Computed values

Compound & Symmetry & System & Theory & Remark & m_e* [m_e] \\
\hline
Mg3HgZn4Se8 & P3m1 & - & DFT-HSE06 & - & 0.15 \\
Mg2HgS2Te & Imm2 & - & vdW-DF & - & 0.18 \\
CaPb2O5 & P-1 & - & MGGAC & - & 0.31 \\
CdAl2O4 & R3m & - & WC & - & 0.33 \\
Hf4SnS9Se & P3m1 & - & r²SCAN+D3(BJ) & - & 0.57 \\
NaAlAg2Cl6 & R3 & at 6 GPa & DFT-PBEsol & - & 0.34 \\
SiN2 & Pa-3 & - & DFT-PBEsol & - & 0.64 \\
BaAg2SiO3Se & Cmm2 & - & DFT-r2SCAN & - & 0.35 \\
C2H9N11O8 & C2/c & - & vdW-DF3-opt2 & - & 5.48 \\
Ca3SeTe2 & P-3m1 & - & AM05 & - & 0.36 \\
ZrSnSi2O8 & I-4 & +1.5% biaxial strain in the (001) plane & mBJ & - & 0.62 \\
CsSrCO3F & P-6m2 & -3% biaxial strain in the (11-20) plane & TASK & - & 1.39 \\
C18H10Br2N2 & P21/c & - & MVS & doubtful & 3.82 \\
GeP2O6F2 & P-3 & - & rev-vdW-DF2 & - & 0.77 \\
CdZn6Se7 & R3m & +1.5% biaxial strain in the (0001) plane & DFT-HSE06 & - & 0.13 \\
B2PN & Amm2 & - & rev-vdW-DF2 & doubtful: the gap is so narrow that the bands may be inverted & 0.42 \\